When an O atom (bonded to 1 Zn at 2.04 Å and 2 In at 2.11 to 2.16 Å; 2.8 Å from the defect's centre; 2.6 Å into the amorphous InGaZn4O7 from the interface) at interstitial O (charge -2; 2.2 Å into the amorphous InGaZn4O7 from the interface) in a stack of amorphous InGaZn₄O₇ with an amorphous Al₂O₃ overlayer is calculated with PBEsol ΔSCF on HSE06 geometries (remark: atoms' shifts narrowly missed their lab check; one small model of the interface; includes a wider rearrangement of the stack), the core-level O 1s binding-energy shift (relative to the same atom without the defect) is -0.46 eV, the initial-state part of the O 1s shift (relative to the same atom without the defect) is -0.53 eV and the final-state (screening) part of the O 1s shift (relative to the same atom without the defect) is 0.07 eV.
We ran PBEsol ΔSCF on r2SCAN+rVV10 geometries on an O atom (in Cl3HOW; bonded to H and W; accepting an H bond from O) of the adsorbed product of the step O-WCl4* + H2O → O-WCl3(OH)* + HCl (earlier: WCl5 binds at O-H and loses Cl as HCl) on hydroxylated α-Al₂O₃(0001) surface with 15.3 bridging OH groups per nm² (coverage 0.73 per nm²) (remark: not checked against measurements; the product may have lower forms) and found that its core-level O 1s binding-energy shift (relative to O bonded to 2 H in gaseous H2O) is -4.34 eV.
When an O atom (bonded to 1 Si at 1.63 Å and 1 Hf at 2.08 Å with an angle of 131°; 2.0 Å from the defect's centre; 0.9 Å into the amorphous HfO2 from the interface) at a Si vacancy (charge 0; 0.4 Å into the Si from the interface) in a stack of HfO₂ on (001) silicon is calculated with PBEsol ΔSCF on HSE06 geometries (remark: atoms' shifts narrowly missed their lab check; one small model of the interface), the core-level O 1s binding-energy shift (relative to the mean line inside the amorphous HfO2 without the defect) is -0.30 eV, the initial-state part of the O 1s shift (relative to the mean line inside the amorphous HfO2 without the defect) is -0.23 eV and the final-state (screening) part of the O 1s shift (relative to the mean line inside the amorphous HfO2 without the defect) is -0.07 eV.
When an O atom (bonded to 2 Ga at 1.85 to 1.90 Å and 1 Al at 1.89 Å; 1.9 Å from the defect's centre; 0.1 Å into the amorphous Al2O3 from the interface) at a Ga dangling bond (backed by two As and one O) (charge +1; 1.1 Å into the GaAs from the interface) in a stack of Al₂O₃/GaAs(001) stack (Ga-terminated substrate) is calculated with PBEsol ΔSCF on HSE06 geometries (remark: atoms' shifts narrowly missed their lab check; one small model of the interface), the core-level O 1s binding-energy shift (relative to the same atom without the defect) is 0.48 eV, the initial-state part of the O 1s shift (relative to the same atom without the defect) is 0.61 eV and the final-state (screening) part of the O 1s shift (relative to the same atom without the defect) is -0.13 eV.